We ran EAM (force field) on the W-Al compound WAl<sub>5</sub> (No. 155) (uniaxial strain ∥ [1-100]: +3.6%, transverse dimensions constant) (remark: doubtful: it relaxed to a cell whose proportions differ from the given one's by over 8%; without LO-TO splitting) and found that its maximum zone-center phonon frequency (no LO-TO splitting) is 259 cm⁻¹.

We ran PBEsol on alpha-ThSi2-type LaGe<sub>2</sub> (No. 141) and found that its DOS within ~0.2 eV of E<sub>F</sub> is 0.390 states/eV per atom, its Drude ħω_p (rms average over x, y and z) is 4.432 eV, its intraband plasma energy for polarisation parallel to the basal plane is 4.095 eV, its intraband plasma energy for polarisation parallel to the c axis is 5.038 eV, its direction-averaged resistivity scaling figure of merit (ρ<sub>0λ</sub>) is 17.07 10⁻¹⁶ Ω m² and its basal-plane resistivity scaling figure of merit (ρ<sub>0λ</sub>) is 18.85 10⁻¹⁶ Ω m².

When the Sr-Mg-Au-Ga compound SrMgAu<sub>2</sub>Ga<sub>2</sub> (No. 164) is calculated with SevenNet-0 (machine-learned potential), the arithmetic mean of the Voigt and Reuss shear moduli is 12.71 GPa, the Young's modulus (Voigt–Reuss–Hill average) is 35.32 GPa, the elastic modulus C<sub>11</sub> is 96.45 GPa, the elastic modulus C<sub>12</sub> is 66.89 GPa, the elastic modulus C<sub>13</sub> is 34.50 GPa and the elastic modulus C<sub>33</sub> is 55.35 GPa.

When unstrained Th2N2Se (Ce2O2S type, P-3m1) is measured, a = 4.029, c = 7.156 Å (X-ray diffraction) and the density is 9.43 g/cm³ (X-ray density, X-ray diffraction). We ran r²SCAN on Th<sub>2</sub>N<sub>2</sub>Se (No. 164) (-2% uniaxial strain parallel to [1-100]) and found that its unit cell dimension a is 3.989 Å, its unit cell dimension c is 7.226 Å, its density is 9.391 g cm⁻³, its mean nearest-neighbour distance is 2.526 Å, its minimum distance from Th to its nearest neighbors is 2.373 Å and its maximum first-shell Th–neighbour separation r<sub>max</sub> is 2.394 Å.

When MoNb₂CN₂ (I4/mmm) is calculated with r²SCAN, the DOS within ~0.2 eV of E<sub>F</sub> is 0.539 states/eV per atom.

We ran r²SCAN on Zn<sub>4</sub>SeSPo<sub>2</sub> (No. 82) (+2% uniaxial strain parallel to [110]) and found that its cell volume per atom is 26.1 Å³ per atom.

We ran DD-r2SCANH on ZnCd3Te4 (Pmm2) and found that its theoretical bandgap energy is 1.90 eV.

We ran PET-OMat-S+D3(BJ) (machine-learned potential) on Cd<sub>4</sub>SeS<sub>2</sub>Te (No. 6) and found that its arithmetic mean of the Voigt and Reuss shear moduli is 13.36 GPa, its Young's modulus (Voigt–Reuss–Hill average) is 36.86 GPa, its ω<sub>max</sub>(Γ) of the simulation cell is 270.3 cm⁻¹, its enthalpy of mixing ΔH<sub>mix</sub> from the Pm end members Cd<sub>4</sub>Se<sub>3</sub>Te and Cd<sub>4</sub>S<sub>3</sub>Te is -3.131 meV per atom, its ν (Hill average) is 0.379 and its v<sub>L</sub> (polycrystal) is 3.605 km/s.

When B<sub>2</sub>NP (No. 26) (-3.6% (100) biaxial strain) is calculated with PBEsol, the elastic strain energy is 47.75 meV per atom and the mean in-plane normal stress in the tension-positive convention is -25.98 GPa.

When InGaSb<sub>2</sub> (indium gallium antimonide) (No. 156) is calculated with AM05, the formation energy from the elements is -0.09 eV per atom.

Experimentally, unstrained SiO2 (phase not stated) has a band gap of 9.0 eV (300 K). We ran GW (G0W0@HSE06) on low cristobalite (SiO<sub>2</sub>) (+0.5% (001) biaxial strain) and found that its theoretical bandgap energy is 9.13 eV.

When ScAlF<sub>6</sub> (scandium aluminum fluoride) (No. 225) (constrained to the YAlF<sub>6</sub> lattice) is calculated with HSE06+BSE, the binding energy E<sub>b</sub> of the lowest-energy direct exciton is 3.083 eV, the photon energy of the first optically allowed exciton resonance is 5.896 eV and the refractive index at λ = 589 nm from the Bethe–Salpeter equation is 1.487.

We ran rVV10 on YOI (No. 59) (remark: without LO-TO splitting) and found that its maximum zone-center phonon frequency (no LO-TO splitting) is 497 cm⁻¹.

When BaS<sub>2</sub> (barium sulfide) (No. 71) is calculated with PBEsol, the min. optical phonon freq. at Γ (imag. as negative) is 95.93 cm⁻¹.

We ran r²SCAN on Cs<sub>2</sub>Hg<sub>3</sub>Ti<sub>2</sub>S<sub>8</sub> (cesium mercury titanium sulfide) (No. 2) and found that its formation energy from the elements is -1.06 eV per atom.

When CaSrNBr (No. 186) is calculated with PBEsol, the cell volume per atom is 21.7 Å³ per atom.